Calculated properties

orthorhombic Ru₂ZrN in Cmmm was studied in PBEsol+DMFT, where its largest lasting moment of a d shell in the paramagnet equals 0.105 μB, its largest instantaneous moment of a d shell equals 1.596 μB and its mass enhancement of the quasiparticles equals 1.123.

TaRhSn in F-43m was studied in PBEsol+DMFT, where its largest lasting moment of a d shell in the paramagnet equals 0.009 μB and its largest instantaneous moment of a d shell equals 1.209 μB.